DFT results

Cu (copper) (Fm-3m), interstitial carbon atom paired with a substitutional phosphorus atom on the copper site, supercell size: 108 sites by DFT-r2SCAN (remark: not checked against measurements; only an order of magnitude, with no vibrational entropy) -> log10 of the equilibrium association constant K = [XY]/([X][Y]) in dilute solution at 100 °C (pair and free-solute concentrations per host atom) 4.9, log10 of the equilibrium association constant K = [XY]/([X][Y]) in dilute solution at 400 °C (pair and free-solute concentrations per host atom) 3.1